{"compound": "Ca2ScRh5B2", "space_group": "#127", "method": "r²SCAN", "mean atoms-in-molecules (AIM) basin volume for Ca [Å^3]": 11.5, "mean atoms-in-molecules (AIM) basin volume for Sc [Å^3]": 10.4, "mean atoms-in-molecules (AIM) basin volume for Rh [Å^3]": 19.4, "mean atoms-in-molecules (AIM) basin volume for B [Å^3]": 7.8}
{"compound": "Ca3Au", "space_group": "#63", "method": "r²SCAN", "shortest Ca–Au distance [Å]": 3.04}